First-principles data

Formula & Space group & Method & Result \\
\hline
Si3Ge2Sn & P3m1 & r2SCAN & lattice constant a 4.032 Å; lattice constant c 19.80 Å; density 4.148 g/cm³; mean distance to the nearest neighbour 2.429 Å \\
monoclinic Al$_3$GaPAs$_3$ & Cm & r²SCAN+D3(BJ) & volume 21.9 Å³/atom \\